First-principles data

At the GGA-PBEsol level, ordered Ga0.25Al0.75As (P-43m) shows a lowest zone-centre optic mode frequency (negative when imaginary) of 80.91 cm-1 and a birefringence (ne − no) of 0.000. According to HSE, YCo2Al2 (I4/mmm) has a lowest zone-centre optic mode frequency (negative when imaginary) of 128.1 cm-1. According to GGA-PBEsol, WRu8 (I4/mmm) has a lowest zone-centre optic mode frequency (negative when imaginary) of 123.1 cm-1. According to GGA-PBEsol, Mo4VN4 (I4/m) has a lowest zone-centre optic mode frequency (negative when imaginary) of -121.9 cm-1. According to r²SCAN, Ni3Tl2SeS (R3m) has a lowest zone-centre optic mode frequency (negative when imaginary) of 61.77 cm-1. According to r²SCAN, Ca4CdPb2 (R-3m) has a lowest zone-centre optic mode frequency (negative when imaginary) of 53.52 cm-1. According to PET-OMat-S (machine-learned potential), Al8PAs5Sb2 (R3m) has a lowest zone-centre optic mode frequency (negative when imaginary) of 33.29 cm-1. At the MACE-MPA-0 (machine-learned potential) level, Fe3Mn2Ni5 (P3m1) shows a lowest zone-centre optic mode frequency (negative when imaginary) of 42.45 cm-1. At the HSE level, Y3Tl (Pm-3m) shows a lowest zone-centre optic mode frequency (negative when imaginary) of 79.48 cm-1. At the PET-OMAD-S (machine-learned potential) level, Ga3BPAs2Sb (P1) shows a lowest zone-centre optic mode frequency (negative when imaginary) of 81.65 cm-1. According to MACE-MPA-0 (machine-learned potential), Ba3SSe2 (P-3m1) has a lowest zone-centre optic mode frequency (negative when imaginary) of 59.29 cm-1. At the PET-OMat-S (machine-learned potential) level, TaTi3C2Ge2 (Pmm2) shows a lowest zone-centre optic mode frequency (negative when imaginary) of 79.13 cm-1. At the r2SCAN+D3(BJ) level, GeHBr3 (P6_3) shows a lowest zone-centre optic mode frequency (negative when imaginary) of 31.48 cm-1. According to GGA-PBEsol, Ba2Ni2Pd2Sb3 (I-4m2) has a lowest zone-centre optic mode frequency (negative when imaginary) of 50.27 cm-1. According to GGA-PBEsol, Ta5Pd2 (I4/mmm) has a lowest zone-centre optic mode frequency (negative when imaginary) of 68.27 cm-1. At the SevenNet-0 (machine-learned potential) level, YZrNO2 (I2_12_12_1) shows a lowest zone-centre optic mode frequency (negative when imaginary) of -51.22 cm-1. According to PET-OMat-S (machine-learned potential), YTa4Mn5 (P4/mmm) has a lowest zone-centre optic mode frequency (negative when imaginary) of 43.12 cm-1. At the rVV10 level, C28H16S2 (P2_1/c) (under an applied pressure of 6 GPa) shows a lowest zone-centre optic mode frequency (negative when imaginary) of 35.97 cm-1. At the LDA level, PbZnTe2 (R3m) shows a lowest zone-centre optic mode frequency (negative when imaginary) of 24.68 cm-1. According to r²SCAN, VFe2Al (P4/mmm) has a lowest zone-centre optic mode frequency (negative when imaginary) of 210.2 cm-1. According to PET-OMat-S+D3(BJ) (machine-learned potential), ordered MgSe0.125Te0.875 (Pmm2) has a lowest zone-centre optic mode frequency (negative when imaginary) of 24.31 cm-1. According to WC, InN ((0001) plane strained biaxially by +2.25%) has a lowest zone-centre optic mode frequency (negative when imaginary) of 87.97 cm-1. According to PET-OMat-S (machine-learned potential), Sr2CaNAs (P4/mmm) has a lowest zone-centre optic mode frequency (negative when imaginary) of 28.33 cm-1. According to LDA, bromoform (CHBr3) (P6_3) (under an applied pressure of 1.5 GPa) has a lowest zone-centre optic mode frequency (negative when imaginary) of 49.97 cm-1.